{"compound": "polar orthorhombic (Pca21) Hf0.5Zr0.5O2 with Gd on 12.5% of the cation sites and Ta on 12.5% of the cation sites", "system": "σ = 0, single SQS configuration, Hf12Zr12Gd4Ta4O64", "method": "r2SCAN+rVV10", "average volume per cation [Å³]": 34.04, "d_polar, anion average, referenced to fluorite sites [angstrom]": 0.286}
{"compound": "scandium-doped Hf0.5Zr0.5O2 in the polar Pca2_1 phase, Sc on 6.25% of cation sites with compensating V_O on 1.56% of O sites", "system": "(001)-oriented film at 0% epitaxial strain, biaxial, one Hf15Zr15Sc2O63 special quasirandom structure, uniform switching in which polar layers become spacers and vice versa", "method": "r2SCAN+rVV10", "V_TS per cation [Å³]": 33.53, "calculated band gap (at the transition state) [eV]": 4.3}
{"compound": "AlN with 8.33% cation-site Lu doping in the layered-hexagonal (h-BN-type) phase, layers held planar", "system": "film constrained in plane to the (0001) net of the wurtzite phase, equibiaxial strain +2%, alloy modeled by one Al44Lu4N48 SQS", "method": "r2SCAN+rVV10", "average volume per cation [Å³]": 19.62, "c/a axial ratio": 1.358, "(σ_xx + σ_yy)/2 with z along the plane normal, tensile positive [GPa]": -18.7}
{"compound": "La-doped wurtzite Al0.75Sc0.25N with La on 4.17% of cation sites", "system": "stress-free, one Al34Sc12La2N48 SQS, homogeneous ferroelectric reversal along the path through the layered-hexagonal nonpolar reference", "method": "r2SCAN+rVV10", "V_TS per cation [Å³]": 22.18, "c/a ratio at the transition state": 1.269, "calculated band gap (at the transition state) [eV]": 2.1}
{"compound": "Mg-Zr co-doped wurtzite GaN with 25% Mg and 25% Zr on the cation sites", "system": "stress-free, one Ga24Mg12Zr12N48 SQS, most favourable unconstrained ferroelectric reversal path identified in a cell of 48 f.u.", "method": "r2SCAN+rVV10", "V_TS per cation [Å³]": 25.31, "c/a ratio at the transition state": 1.502, "calculated band gap (at the transition state) [eV]": 2.0}
{"compound": "In:AlN (layered hexagonal, held planar, 16.7 cat.% In, full dopant columns along [0001])", "system": "no applied stress or strain, modeled with an Al40In8N48 cell", "method": "r2SCAN+rVV10", "average volume per cation [Å³]": 21.12, "c/a axial ratio": 1.294}
{"compound": "rock salt GaN with Zn on 4.17% of the cation sites and Hf on 4.17% of the cation sites", "system": "stress-free, one quasi-random Ga44Zn2Hf2N48 cell", "method": "r2SCAN+rVV10", "average volume per cation [Å³]": 18.98}
{"compound": "polar orthorhombic (Pca21) ZrO2 with uncompensated vacancies on 1.56% of the O sites", "system": "stress-free, Zr32O63 cell, uniform polarization reversal with the polar and spacer layers swapping roles", "method": "r2SCAN+rVV10", "V_TS per cation [Å³]": 33.94, "calculated band gap (at the transition state) [eV]": 1.6}
{"compound": "magnesium-doped HfO2 in the polar Pca2_1 phase, Mg on 3.12% of cation sites with compensating V_O on 1.56% of O sites", "system": "(001) film biaxially strained by -3%, one Hf31MgO63 SQS, P reversal in 32 f.u., lowest path found, path unconstrained", "method": "r2SCAN+rVV10", "V_TS per cation [Å³]": 31.89, "calculated band gap (at the transition state) [eV]": 4.4}
{"compound": "lutetium-doped ZrO2 in the polar Pca2_1 phase, Lu on 6.25% of cation sites with compensating V_O on 1.56% of O sites", "system": "(001) film, biaxial strain ε = 0%, one quasi-random cation arrangement in a Zr30Lu2O63 cell", "method": "r2SCAN+rVV10", "average volume per cation [Å³]": 34.14, "d_polar, anion average, referenced to fluorite sites [angstrom]": 0.271, "(σ_xx + σ_yy)/2 with z along the plane normal, tensile positive [GPa]": 0.0}
{"compound": "ZrO2 in the antipolar Pbca structure with a cation-site Ti doping level of 6.25%", "system": "Zr30Ti2O64 SQS supercell, one configuration, matched to the polar phase's (001) plane at +3% biaxial strain, own lowest-energy orientation", "method": "r2SCAN+rVV10", "average volume per cation [Å³]": 34.38, "(σ_xx + σ_yy)/2 with z along the plane normal, tensile positive [GPa]": 11.0}
{"compound": "barium-doped ZrO2 in the polar Pca2_1 phase, Ba on 3.12% of cation sites with compensating V_O on 1.56% of O sites", "system": "(001)-oriented film at -3% epitaxial strain, biaxial, one Zr31BaO63 special quasirandom structure, uniform switching in which polar layers become spacers and vice versa", "method": "r2SCAN+rVV10", "V_TS per cation [Å³]": 32.94, "calculated band gap (at the transition state) [eV]": 4.2}
{"compound": "layered hexagonal (held flat) Ga0.75Sc0.25N with compensating vacancies on 2.08% of the cation sites and compensating vacancies on 2.08% of the N sites", "system": "σ = 0, single SQS configuration, Ga35Sc12N47", "method": "r2SCAN+rVV10", "average volume per cation [Å³]": 23.13, "c/a axial ratio": 1.341}
{"compound": "gadolinium-doped ZrO2 in the polar Pca2_1 phase, Gd on 6.25% of cation sites with compensating V_O on 1.56% of O sites", "system": "(001) film, +3% biaxial strain, Zr30Gd2O63 SQS cell, homogeneous polarization switching via Pbcm with O crossing the cation planes", "method": "r2SCAN+rVV10", "remark": "4f levels left out", "V_TS per cation [Å³]": 34.49, "calculated band gap (at the transition state) [eV]": 3.0}
{"compound": "noncentrosymmetric orthorhombic Pca2₁ polymorph of ZrO2", "system": "(001)-oriented film, -2% biaxial strain", "method": "r2SCAN+rVV10", "average volume per cation [Å³]": 33.00, "d_polar, anion average, referenced to fluorite sites [angstrom]": 0.306, "(σ_xx + σ_yy)/2 with z along the plane normal, tensile positive [GPa]": -9.9}
{"compound": "polar orthorhombic HfO2 containing Sn on 6.25% of cation sites and uncompensated V_O on 1.56% of O sites", "system": "σ = 0, single SQS configuration, Hf30Sn2O63", "method": "r2SCAN+rVV10", "average volume per cation [Å³]": 33.18, "d_polar, anion average, referenced to fluorite sites [angstrom]": 0.278}
{"compound": "polar orthorhombic (Pca21) Hf0.5Zr0.5O2 with Yb on 6.25% of the cation sites and compensating vacancies on 1.56% of the O sites", "system": "stress-free, one quasi-random Hf15Zr15Yb2O63 cell, uniform polarization reversal with the polar and spacer layers swapping roles", "method": "r2SCAN+rVV10", "remark": "4f levels left out", "V_TS per cation [Å³]": 33.75, "calculated band gap (at the transition state) [eV]": 4.2}
{"compound": "Hf0.5Zr0.5O2 (Pca2₁) doped with Ge at 6.25% of the cation sublattice", "system": "ε = +2% (biaxial), (111) film, Hf15Zr15Ge2O64 SQS supercell, uniform P reversal along the tetragonal-mediated path", "method": "r2SCAN+rVV10", "remark": "the tetragonal structure is distorted", "V_TS per cation [Å³]": 34.15, "calculated band gap (at the transition state) [eV]": 4.5}
{"compound": "aluminum-doped HfO2 in the polar Pca2_1 phase, Al on 6.25% of cation sites with compensating V_O on 1.56% of O sites", "system": "Hf30Al2O63 SQS supercell, one configuration, matched to the polar phase's (111) plane at -1% biaxial strain, own lowest-energy orientation", "method": "r2SCAN+rVV10", "average volume per cation [Å³]": 32.48, "(σ_xx + σ_yy)/2 with z along the plane normal, tensile positive [GPa]": -3.8}
{"compound": "magnesium-doped Hf0.5Zr0.5O2 in the polar Pca2_1 phase, Mg on 3.12% of cation sites with compensating V_O on 1.56% of O sites", "system": "(111)-oriented film at +1% epitaxial strain, biaxial, one Zr16Hf15MgO63 special quasirandom structure, uniform switching in which polar layers become spacers and vice versa", "method": "r2SCAN+rVV10", "remark": "the band's highest image may be no saddle; another path to the same state is lower", "V_TS per cation [Å³]": 35.20, "calculated band gap (at the transition state) [eV]": 4.4}
{"compound": "In-doped tetragonal (P42/nmc) HfO2 with In on 6.25% of cation sites and compensating vacancies on 1.56% of O sites", "system": "Hf30In2O63 SQS supercell, one configuration, matched to the polar phase's (111) plane at +2% biaxial strain, own lowest-energy orientation", "method": "r2SCAN+rVV10", "remark": "the tetragonal cell is distorted, and is tetragonal only on average", "average volume per cation [Å³]": 33.75, "(σ_xx + σ_yy)/2 with z along the plane normal, tensile positive [GPa]": 2.7}
{"compound": "tetragonal (P42/nmc) HfO2 with Y on 6.25% of the cation sites, Sc on 6.25% of the cation sites and compensating vacancies on 3.12% of the O sites", "system": "stress-free, one quasi-random Hf28Y2Sc2O62 cell", "method": "r2SCAN+rVV10", "remark": "the tetragonal cell is distorted, and is tetragonal only on average", "average volume per cation [Å³]": 33.19}
{"compound": "La-doped wurtzite Al0.67Sc0.33N with La on 8.33% of cation sites", "system": "stress-free, one Al28Sc16La4N48 SQS, homogeneous ferroelectric reversal along the path through the layered-hexagonal nonpolar reference", "method": "r2SCAN+rVV10", "V_TS per cation [Å³]": 23.67, "c/a ratio at the transition state": 1.257, "calculated band gap (at the transition state) [eV]": 1.6}
{"compound": "Hf0.5Zr0.5O2 (Pca2₁) doped with Si at 3.12% of the cation sublattice", "system": "stress-free cell, one SQS of composition Zr16Hf15SiO64, uniform +P to -P reversal, polar ↔ spacer layers", "method": "r2SCAN+rVV10", "remark": "another path to the same state is lower", "V_TS per cation [Å³]": 35.30, "calculated band gap (at the transition state) [eV]": 4.8}
{"compound": "wurtzite-type Al0.67Sc0.33N doped with magnesium on 8.33% of the cation sites and oxygen on 8.33% of the anion sites", "system": "stress-free, one Al28Sc16Mg4N44O4 SQS, homogeneous ferroelectric reversal along the path through the layered-hexagonal nonpolar reference", "method": "r2SCAN+rVV10", "V_TS per cation [Å³]": 22.32, "c/a ratio at the transition state": 1.298, "calculated band gap (at the transition state) [eV]": 2.3}
{"compound": "tetragonal (P42/nmc) Hf0.5Zr0.5O2 with uncompensated vacancies on 3.12% of the O sites", "system": "clamped to the polar phase's (111) plane at 0% biaxial strain, in its own lowest orientation, one quasi-random Hf16Zr16O62 cell", "method": "r2SCAN+rVV10", "average volume per cation [Å³]": 33.15, "(σ_xx + σ_yy)/2 with z along the plane normal, tensile positive [GPa]": 0.0}
{"compound": "wurtzite GaN with Li on 8.33% of the cation sites and P on 8.33% of the cation sites", "system": "stress-free, one quasi-random Ga40Li4P4N48 cell", "method": "r2SCAN+rVV10", "average volume per cation [Å³]": 22.25, "c/a axial ratio": 1.631, "mean wurtzite u value": 0.3784}
{"compound": "Hf0.5Zr0.5O2 (Pca2₁) doped with Ce at 6.25% of the cation sublattice", "system": "(001) film, biaxial strain ε = +3%, one quasi-random cation arrangement in a Hf15Zr15Ce2O64 cell", "method": "r2SCAN+rVV10", "average volume per cation [Å³]": 35.47, "d_polar, anion average, referenced to fluorite sites [angstrom]": 0.237, "(σ_xx + σ_yy)/2 with z along the plane normal, tensile positive [GPa]": 11.0}
{"compound": "polar orthorhombic (Pca21) HfO2 with Co on 6.25% of the cation sites and compensating vacancies on 3.12% of the O sites", "system": "stress-free, one quasi-random Hf30Co2O62 cell, lowest unconstrained path found for polarization reversal in 32 formula units", "method": "r2SCAN+rVV10", "V_TS per cation [Å³]": 32.78, "calculated band gap (at the transition state) [eV]": 2.0}
{"compound": "Sc-doped wurtzite GaN with Sc on 41.7% of cation sites", "system": "(0001) film biaxially strained by +3%, one Ga28Sc20N48 SQS, P reversal in 48 f.u., lowest path found, path unconstrained", "method": "r2SCAN+rVV10", "V_TS per cation [Å³]": 24.90, "c/a ratio at the transition state": 1.421, "calculated band gap (at the transition state) [eV]": 2.2}
{"compound": "polar orthorhombic (Pca21) Hf0.5Zr0.5O2 with Yb on 12.5% of the cation sites and compensating vacancies on 3.12% of the O sites", "system": "stress-free, one quasi-random Hf14Zr14Yb4O62 cell, lowest unconstrained path found for polarization reversal in 32 formula units", "method": "r2SCAN+rVV10", "remark": "4f levels left out", "V_TS per cation [Å³]": 34.13, "calculated band gap (at the transition state) [eV]": 4.1}
{"compound": "wurtzite-type GaN doped with magnesium on 4.17% of the cation sites and oxygen on 4.17% of the anion sites", "system": "σ = 0, single SQS configuration, Ga46Mg2N46O2", "method": "r2SCAN+rVV10", "average volume per cation [Å³]": 22.71, "c/a axial ratio": 1.626, "mean wurtzite u value": 0.3774}